DFT results

When orthorhombic antipolar Hf0.5Zr0.5O2 (space group No. 61, Pbca) containing magnesium on 3.12% of its cation sites and charge-balancing oxygen vacancies on 1.56% of its O sites (clamped to the polar phase's (001) plane at 0% biaxial strain, in its own lowest orientation, one quasi-random Zr16Hf15MgO63 cell) is calculated with DFT-PBEsol (remark: not checked against measurements), the shortest pseudocubic lattice parameter is 5.033 Å, the intermediate-length cell edge in the pseudocubic setting is 5.059 Å and the max(apc, bpc, cpc) is 5.234 Å.